DFT results

Q: What does r²SCAN ΔSCF on r²SCAN+rVV10 geometries give for a Ga atom (in C2H6Ga; bonded to 2 C, and to Cl of the surface) of reacted GaMe3 (split into C2H6ClGa (with Cl from the slab, with no bond to the surface) and CH3 (on Si)) on chlorine-passivated Si(100)-2×1 surface with a single Cl on every dimer atom (areal coverage of 0.85 per square nanometer) (remark: not checked against measurements; other products may be lower)?
A: The ΔBE(Ga 2p3/2) relative to Ga bonded to 3 C in GaMe3(g) is 0.04 eV, the initial-state part of the Ga 2p3/2 shift (relative to Ga bonded to 3 C in gaseous GaMe3) is 1.16 eV and the final-state (screening) part of the Ga 2p3/2 shift (relative to Ga bonded to 3 C in gaseous GaMe3) is -1.12 eV.

Task: estimate the optB88-vdW on rev-vdW-DF2 geometries result for an ordered monolayer of the phosphonic acid C12H11O3P (R-PO(OH)2 → RPO3H* + ½ H2, R = biphenyl-4-yl) on clean Cu(111) (coverage 5.21 molecules nm⁻², 2 per surface cell) (remark: not checked against measurements).
Answer: average reaction energy per adsorbate (uncoated surface and gas as reference, negative = favourable) -1.64 eV

Q: What does DFT-HSE06 give for Ni on Hf's site in monoclinic HfO2 in P21/c (charge -2, spin 1, about C1 symmetry, nucleus: Hf with 7 O at 1.97 to 2.28 Å, 3.78 Å from the atom with the most spin)?
A: The spin density integrated over the atom's Voronoi cell is 0.004 electrons and the d contribution to the site's PAW-sphere spin magnetisation is 0.004 electrons.

Q: What does r²SCAN on HSE06 geometries give for Ag_{Zn} in wurtzite ZnO (charge +1, spin 1, about Cs symmetry, nucleus: O with 3 Zn at 1.95 to 2.00 Å and 1 Ag at 2.09 Å, 2.09 Å from the atom with the most spin, mean of 2 alike) (remark: in a test radical the isotropic part was over 25% off the all-electron value)?
A: The ¹⁷O A_iso is -15.0 MHz and the ¹⁷O dipolar hyperfine coupling T (A∥ = a_iso + 2T) is -10.8 MHz.

Task: estimate the ωB97X-D3(BJ) result for gaseous TiCl2(NH2)⁺ (singlet, cation of: amidodichlorotitanium).
Answer: distance from central Ti to ligand Cl 2.117 Å, internuclear separation R(Ti–N) 1.797 Å, θ_Cl-Ti-Cl 121 degrees, smallest Cl–Ti–N valence angle 112 degrees and maximum Cl-Ti-N angle 113 degrees

Task: estimate the ωB97X-D3(BJ) result for gaseous PCl2Br⁺ (doublet, cation of: bromodichlorophosphine).
Answer: distance from central P to ligand Cl 1.945 Å, internuclear separation R(P–Br) 2.106 Å, angle Br-P-Cl 112 degrees and θ_Cl-P-Cl 111 degrees

Q: What does transition-state theory with Eckart tunneling on PBE0-D3(BJ)//ωB97X-D3(BJ) give for the gas-phase reaction SiH₂Cl₂ + CH₃OH → SiHCl₂OCH₃ + H₂ (remark: the same calculation in ωB97M-V missed its lab check on rates)?
A: The log10 of the high-pressure-limit rate constant (cm³ molecule⁻¹ s⁻¹) at 100 °C is -28.3, the log10 of the high-pressure-limit rate constant (cm³ molecule⁻¹ s⁻¹) at 200 °C is -25.5, the log10 of the high-pressure-limit rate constant (cm³ molecule⁻¹ s⁻¹) at 300 °C is -23.5 and the log10 of the high-pressure-limit rate constant (cm³ molecule⁻¹ s⁻¹) at 400 °C is -22.1.

Task: estimate the r²SCAN+rVV10//PBE0-D3(BJ) result for the gas-phase reaction cyclo[C(CHCH3)CHCHCHCH] → cyclo[C(CCH2)CHCHCHCH] + H2 (remark: not checked against measurements).
Answer: reaction enthalpy at 298 K 170.5 kJ/mol

Task: estimate the DFT-r2SCAN result for a Zn atom (neighbours O at 2.07, 2.08, 2.11, 2.16 and 2.16 Å; nearest metal Zn at 2.71 Å; 3.2 Å from the defect) at interstitial H (charge +1; as a hydroxyl; nearest metals Zn at 2.4 Å, In at 2.7 Å, In at 2.9 Å, Zn at 2.9 Å and In at 2.9 Å) in glassy InGaZnO₄ (remark: such values missed their lab check; a learned potential made the glass; includes a lasting rearrangement of the glass).
Answer: QCC C_Q for Zn-67 8.6 MHz and EFG tensor asymmetry 0.30

Q: What does HSE06 on r²SCAN geometries give for a Zn atom (neighbours O at 1.91, 1.91 and 2.02 Å; H at 1.71 Å; nearest metal Zn at 2.83 Å; 1.71 Å from the defect) at interstitial H (charge -1; as H on metal; nearest metals Zn at 1.7 Å, Zn at 1.7 Å, Zn at 2.8 Å, Ga at 2.8 Å and Zn at 3.1 Å) in amorphous gallium zinc oxide with an atomic Ga:Zn ratio of 1:2 (remark: such values missed their lab check; a learned potential made the glass; usually not the lowest form at this charge)?
A: The QCC C_Q for Zn-67 is -22.2 MHz and the EFG tensor asymmetry is 0.42.

Task: estimate the ωB97M-V//PBE0-D3(BJ) result for the gas-phase reaction As(NHtBu)3 → As(NH2)(NHtBu)2 + Me2C=CH2 (remark: not checked against measurements).
Answer: reaction enthalpy at 298 K 68.8 kJ/mol, Gibbs free energy of reaction at 298 K and 1 bar 7 kJ/mol, Gibbs free energy of reaction at 500 K and 1 bar -37 kJ/mol and Gibbs free energy of reaction at 700 K and 1 bar -80 kJ/mol

Q: What does ωB97X-D3(BJ) give for the bimolecular oxidative-addition reaction between IrCl(CO)₂(g) and Si₂H₆(g) producing Ir(SiH₃)₂Cl(CO)₂(g)?
A: The entropy of reaction at 298 K and 1 bar is -178.2 J/(mol K) and the reaction zero-point energy change ΔE_ZPE is 7.5 kJ/mol.

Q: What does RPBE on rescaled r²SCAN geometries give for one Br atom captured by the Al monovacancy in CuAl₂ in I4/mcm (remark: not checked against measurements; the small cell strains the interstitial, raising its energy)?
A: The log₁₀(N_vac/N_host) for a trapped Br fraction of 0.5 at T = 100 °C is -26.2, the log₁₀(N_vac/N_host) for a trapped Br fraction of 0.5 at T = 400 °C is -15.0 and the log₁₀(N_vac/N_host) for a trapped Br fraction of 0.5 at T = 800 °C is -9.9.

Task: estimate the HSE06 (relaxed in HSE06) result for a single N-for-O substitution in an amorphous oxide with cation composition In:Ga:Zn = 5:1:3 (O position with first-shell Zn at 1.91, 1.98 Å and In at 2.16, 2.23 Å in the undefected host, EF at the CB minimum, (1/2)N₂ and (1/2)O₂ as energy references) (remark: a learned potential made the glass; not checked against measurements, and a related check on crystals missed; one site in one model).
Answer: E_f (q = +1) 5.51 eV, E_f (q = 0) 4.95 eV and E_f (q = -1) 3.74 eV

Q: What does optB88-vdW//rev-vdW-DF2 give for Al(ads) on Ni₂Al₃(10-11) with Al termination (supercell area of 1.21 nm²) (remark: not checked against measurements)?
A: The average formation energy per adsorbate at a coverage of 0.8 nm⁻², relative to bulk Al is -0.17 eV, the average formation energy per adsorbate at a coverage of 2.5 nm⁻², relative to bulk Al is -0.21 eV and the average formation energy per adsorbate at a coverage of 4.1 nm⁻², relative to bulk Al is -0.16 eV.

Q: What does DFT-r2SCAN give for the Mo/TaN/Mo trilayer of bcc Mo(110) and Ta-terminated rock-salt TaN(111), 3 atomic planes thick (written from the bottom layer up, lattice-matched with 6:5:6 surface cells, strains up to 0.9%, close-packed rows misoriented by 19° at the lower interface and 19° at the upper) (remark: an idealized interface)?
A: The interplanar separation across the lower Mo/TaN interface is 2.40 Å, the d_min(Mo-N) between the bottom Mo and the TaN is 3.74 Å and the d_min(Mo-Ta) between the bottom Mo and the TaN is 2.59 Å.

Task: estimate the rev-vdW-DF2 with spin-orbit coupling result for a 5-layer stack of WSe2 in AbA CaC BcB CbC BaB stacking (sites lettered from the bottom, anions in capitals) (remark: not checked against measurements).
Answer: energy of the valence band top at K measured from the vacuum level above -5.032 eV, VBM weight on layer 1 from the bottom 99 %, VBM weight on layer 2 from the bottom 1 %, VBM weight on layer 3 from the bottom 0.00 %, VBM weight on layer 4 from the bottom 0.00 % and VBM weight on layer 5 from the bottom 0.00 %

Q: What does PBEsol ΔSCF on r²SCAN+rVV10 geometries give for a surface O atom (bonded to O and 3 Zr; 2.5 Å below the adsorbate-free surface's top heavy atom; O-O 1.48 Å, O-Zr 2.20 to 2.68 Å) beside reacted F2 (split into 2 × F (on Zr)) on bare (-111) surface of monoclinic ZrO₂ (areal coverage of 0.75 per square nanometer) (remark: its lab check passed, but had no case like this; other products may be lower; less sure, as electrons probably drifted into a level that the hole pulls down)?
A: The O 1s XPS peak position on a binding-energy scale zeroed at the adsorbate-free surface's vacuum level and calibrated with one measured line is 537.43 eV and the ΔEB(O 1s) relative to the substrate line is 2.09 eV.

Q: What does transition-state theory on ωB97M-V//r²SCAN+rVV10 give for BCl3 adsorbed on methylated amorphous SiO₂ with 2.8 Si-CH₃/nm² and 1.4 OH/nm² (model of SiOCH) (lateral cell area 1.45 nm², under 10 Pa of gas) (remark: not checked against measurements; one patch of a glass that a learned potential made; the slab may have a lower form)?
A: The log10 of the fractional coverage of physisorbed or chemisorbed intact molecules in equilibrium with the gas at 250 °C, not counting reactions is -8.5.

Q: What does rev-vdW-DF2 give for SiBr2I2 adsorbed on Si-terminated Mo3Si(110)?
A: The shortest bond from adsorbate Si to surface Si is 2.44 Å, the d_min(Br–Mo), adsorbate Br to surface Mo is 2.67 Å, the d_min(I–Mo), adsorbate I to surface Mo is 2.85 Å, the longest bromine-silicon bond length in the adsorbate is 2.52 Å and the longest silicon-iodine bond length in the adsorbate is 2.81 Å.

Task: estimate the HSE06 on r²SCAN geometries result for an O atom (bonded to 3 In; 2.88 Å from the defect) at an O vacancy holding one H (charge -1; as H on metal; the missing O was bonded to 3 In; nearest metals In at 2.1 Å, In at 2.1 Å, In at 3.1 Å, In at 3.6 Å and Ga at 3.7 Å) in amorphous InGaZnO_x (In/Ga/Zn molar ratio 10/1/1) (remark: such values missed their lab check; a learned potential made the glass; it may ionize in a larger cell; metals trap two of the electrons, and in HSE06 such forms are almost never as stable as charge +1; includes a lasting rearrangement of the glass).
Answer: C_Q (e²qQ/h) of ¹⁷O 6.51 MHz

Task: estimate the DFT (LDA) result for 2L-HfS₂ (antiparallel, AbC AcB → AbC BaC sliding) (at 8 GPa vertical pressure, sites listed from the bottom up, capitals for anions) (remark: not checked against measurements).
Answer: 2D elastic stiffness constant C11 of the monolayer 86.6 N/m and 2D elastic stiffness constant C12 of the monolayer 15.0 N/m

Q: What does HSE06 on r²SCAN geometries give for an O atom (bonded to 4 Zn; 3.19 Å from the defect) at an O vacancy (charge 0; the missing O was bonded to 2 Ga and 1 Zn; nearest metals Ga at 1.4 Å, Ga at 1.6 Å, Zn at 1.7 Å, Ga at 3.1 Å and Ga at 3.5 Å) in amorphous InGaZnO_x (In/Ga/Zn molar ratio 1/1/4) (remark: such values missed their lab check; a learned potential made the glass)?
A: The C_Q (e²qQ/h) of ¹⁷O is -2.35 MHz.

Q: What does r²SCAN+rVV10 on rescaled r²SCAN geometries give for Va_{Ti}⁰ in TiAl₃ in I4/mmm (reference state for the removed atom: pure Ti) (remark: not checked against measurements)?
A: The ΔEf is 2.78 eV.